Simulation summary

cubic MgCr2O4 (space group Fd-3m, #227), temperature: 600 by Boltzmann equation in PET-OMat, on a structure that the potential relaxed and DFT didn't (remark: without scattering by spins) -> mean lattice thermal conductivity κL at 600 K (BTE, machine learning potential) 21.46 W m-1 K-1, maximum directional lattice thermal conductivity κ_lat at T = 600 K (BTE with MLIP force constants) 21.46 W m-1 K-1, lowest principal lattice thermal conductivity (LTC) at 600 K from a phonon BTE calculation with a machine learning potential (MLP) 21.46 W m-1 K-1, ratio of maximum to minimum directional lattice thermal conductivity at 600 K from the Boltzmann transport equation with a machine learning interatomic potential 1.00, isotopically pure mean κL at 600 K (MLIP, BTE) 21.66 W m-1 K-1, 600 K lattice thermal conductivity (LTC) along a from the Peierls–Boltzmann equation using a machine-learned potential 21.46 W m-1 K-1
cubic Sr3Al2Si3O12 (space group Ia-3d, #230), temperature: 600 by Boltzmann equation in PET-MAD, on a structure that the potential relaxed and DFT didn't -> mean lattice thermal conductivity κL at 600 K (BTE, machine learning potential) 3.80 W m-1 K-1, maximum directional lattice thermal conductivity κ_lat at T = 600 K (BTE with MLIP force constants) 3.80 W m-1 K-1, lowest principal lattice thermal conductivity (LTC) at 600 K from a phonon BTE calculation with a machine learning potential (MLP) 3.80 W m-1 K-1, ratio of maximum to minimum directional lattice thermal conductivity at 600 K from the Boltzmann transport equation with a machine learning interatomic potential 1.00, isotopically pure mean κL at 600 K (MLIP, BTE) 3.81 W m-1 K-1, average phonon linewidth as a percentage of frequency at 600 K from a BTE calculation with a machine learning potential (MLP) 2.68 %